Simulation summary

r²SCAN+rVV10 predicts that Au2BaS2 (space group I4_1/amd) has an ab-plane effective electron mass of 0.55 mₑ and an electron mass parallel to the c-axis of 0.29 mₑ. When CrSrO4 (P21/c) is measured, the density is 3.9 g/cm³. DFT-r2SCAN gives CrSrO4 (space group Cmcm) an E_hull of 15 meV atom⁻¹, a cohesive energy Ec of 5.31 eV atom⁻¹ and a mass density of 3.63 g/cm^3. r²SCAN+rVV10 predicts that K2Ag2SnSe4 (space group P2/c) has a mean Bader charge on potassium atoms of 0.82 e, a mean Bader charge on silver atoms of 0.26 e, a mean Bader charge on tin atoms of 1.27 e and a mean Bader charge on selenium atoms of -0.86 e. DFT-r2SCAN predicts that Ga3PtMg3Si2 (space group P-62m) has a Si 3p PDOS per atom integrated over occupied states of 3.6 and a barycentre of the filled part of the Si 3p band referenced to the Fermi energy of -3.13 eV.